{"compound": "CuMnTeO5F", "space_group": "Pna21", "method": "r²SCAN+U", "magnetization M [Bohr magnetons per atom]": 0.00}